First-principles data

According to HSE06 on r²SCAN geometries, an O atom (bonded to 3 Ga; 3.94 Å from the defect) at interstitial H (charge -1; as H on metal; nearest metals Ga at 1.6 Å, Ga at 1.8 Å, Ga at 2.8 Å, Ga at 2.9 Å and Ga at 3.0 Å) in non-crystalline Ga2O3 (remark: such values missed their lab check; a learned potential made the glass; usually not the lowest form at this charge) has a ¹⁷O quadrupole coupling constant (C_Q) of 6.63 MHz.

At the r²SCAN+rVV10//rev-vdW-DF2 level, the reaction RhO(MeCp)* → Rh(MeCp)* + O* on Rh(100) (remark: this method puts whole depositions too far uphill; a bond is so stretched that an adsorbate may be little more than its pieces; a ligand is bound by another atom than usual; an adsorbate's ring lies on the surface, and has nearly left its metal) shows a ΔrE for separately adsorbed species of -0.35 eV.

According to DFT-r2SCAN, Hf on C's site in C in Fd-3m (in its lowest form at each charge) has a (0/+1) defect level above the top of the valence band of 0.12 eV, a pressure coefficient of the (+1/0) transition level relative to the valence band maximum of 1 meV/GPa and a linear pressure coefficient of E_CBM − ε(+1/0) of 5 meV/GPa.

At the r²SCAN+rVV10 level, a shorted capacitor of tetragonal (P4mm) BaTiO3 (001) on SrO-ended SrRuO3(001) and under Au(001) (film of 17 cation planes, TiO2-terminated on both sides, cubic SrRuO3 perovskite and fcc gold adopting the film's in-plane lattice, abrupt single-domain model, polarized away from the top interface by spontaneous reversal from the opposite polarity) (remark: not checked against measurements; sensitive to the k-mesh; a band edge is near the Fermi level in r2SCAN+rVV10, so carriers may spill into the film) shows an electric field across the film thickness (negative when opposing the polarisation) of 0.0 MV/cm.

According to DFT-HSE06, a Si dangling bond (backed by three Si, a centre of the Pb family) near the interface of SiO2/Si0.75Ge0.25(110) interface with the Si0.75Ge0.25 strained to Si (0.7 Å into the Si0.75Ge0.25 from interface 2, total charge 0, reaction: Si-H + H2O → Si-OH + H2) (remark: one path at one site in one model; the bonds that change differ from those named; the reactants have a lower arrangement; the products have a lower arrangement; not checked against measurements) has a reaction energy of 0.25 eV.

At the RPBE//rev-vdW-DF2 level, the TaF4–F bond-breaking step TaF5* → TaF4* + F* on Si-terminated TaSi2(10-12) with 3.9 N(CH3)2 nm⁻² preadsorbed (1.53 nm² surface supercell) (remark: the layer rearranges into a higher form than its reference, and a lower one may exist; the reactant is unbound in this method, so this means little) shows an ETS − EIS, with the adsorbed reactant as initial state of 2.91 eV.

At the HISS level, a substitutional boron impurity at the silicon site adjacent to a substitutional magnesium impurity at the silicon site in 4H-SiC in P63mc (Si(k) and Si(k) sites, total magnetization 1 μ_B (q = -2) and 0 μ_B (q = -3), metastable structure at q = -3) (remark: the pair isn't bound at some charges; this method missed its lab check) shows a (-3/-2) defect level above the top of the valence band of 2.47 eV and a (-3/-2) defect level below the bottom of the conduction band of 1.21 eV.

According to r²SCAN+rVV10, 3-atom Co cluster on H-passivated Si(111) with one H per surface Si atom (putative ground state, reactive adsorption included) (remark: an atom lies within the surface; the lowest form lies wholly beneath the top layer; it reacts with the surface, and a lower structure may well be missing) has a shortest bond length to surface Si of 2.26 Å and a ms of the cluster (Hirshfeld, net) of 2.7 μB.

At the r²SCAN ΔSCF on r²SCAN+rVV10 geometries level, an O atom (bonded to C; one of 2 alike) of intact adsorbed dicobalt hexacarbonyl tert-butylacetylene on uncovered (110) face of molybdenum (adsorbed at a surface density of 0.65 × 10¹⁴ per cm²) (remark: its lab check passed, but had no case like this; partly dissociated, with a bond stretched by over 18%; a charge-transfer final state, so the main line may lie higher) shows an O 1s binding energy (referenced to the Fermi level, calibrated to one measured line) of 532.63 eV.

At the LAK on r²SCAN geometries level, an O atom (bonded to 3 In and 1 Zn at 2.09 to 2.33 Å) in amorphous mixed oxide of indium, gallium and zinc in the atomic proportions 10:1:1 (sample 5, generated by quenching, no defect introduced) (remark: such values missed their lab check; a learned potential made the glass) shows a ¹⁷O quadrupole coupling constant (C_Q) of -4.20 MHz.

At the LDA on r²SCAN+rVV10 geometries level, a shorted capacitor of tetragonal (P42/nmc) HfO2 (100) between N-ended TiN(111) electrodes (8 cation planes thick, clamped to the polar phase's lattice, pseudocubic indices, fourfold axis in the plane along the polar phase's long axis, rock-salt TiN strained to fit the film, abrupt single-domain model) (remark: the same calculation in HSE06 missed its lab check; an electrode reconstructed) shows an electron injection barrier (average of top and bottom contacts) of 1.58 eV and a hole Schottky barrier φp (top and bottom interface average) of 2.80 eV.

At the DFT-r2SCAN level, Ca-doped InP (F-43m, 3.1×10²⁰ cm⁻³, 1.56% of In sites substituted) (neutral dopants in a periodic supercell, lattice constants fixed at the undoped r2SCAN+rVV10 values, without SOC) (remark: not checked against measurements) shows a number of free holes per dopant atom of 1.